Calculated properties

When the initial uptake of Mo(C6H6)2 after the inhibitor bis(dimethylamino)dimethylsilane (100 Pa; a full layer wherever it stays) on bare W(110) versus amorphous Si3N4 with 4.3 NH2 and 4.3 NH per nm² (precursor supplied at 10 Pa) is calculated with transition-state theory on optB88-vdW//r2SCAN+rVV10 (no better than guessing on published processes) (remark: r2SCAN+rVV10 missed its lab check on sticking probabilities; first steps on ideal surfaces, not a film's selectivity; one patch of a glass that a learned potential made; the limits are for a further step that takes 1 s or no time; the slab has a lower form; this approach missed its lab check on selectivity; uptake on Si3N4 may be too low; uptake on W(110) is rough), the lower limit of log10 r_uptake(W(110)) − log10 r_uptake(Si3N4) at 150 °C is 7.3, the lower limit of log10 r_uptake(W(110)) − log10 r_uptake(Si3N4) at 250 °C is 6.0, the lower limit of log10 r_uptake(W(110)) − log10 r_uptake(Si3N4) at 350 °C is 5.1, the orders of magnitude by which uptake on W(110) is faster than on Si3N4 at 150 °C, upper limit is 9.9, the orders of magnitude by which uptake on W(110) is faster than on Si3N4 at 250 °C, upper limit is 7.9 and the orders of magnitude by which uptake on W(110) is faster than on Si3N4 at 350 °C, upper limit is 6.6.